DFT results

According to RPBE//r²SCAN+rVV10, the reaction Ge-H* + Zr(NMe2)4 → Ge-Zr(NMe2)3* + HNMe2 (ligand exchange on a hydrogen-ended surface) on Ge(100)-(2×1) with H-Ge-Ge-H surface dimers (surface cell area 1.28 nm²) (remark: not checked against measurements) has an adsorption energy before reaction (negative if bound) of 0.68 eV, a reaction energy (from the separated reactants to the separated products) of 0.18 eV, a reaction energy (from the separated reactants to the adsorbed products, before desorption) of 0.60 eV and a desorption energy of the gaseous product of -0.42 eV.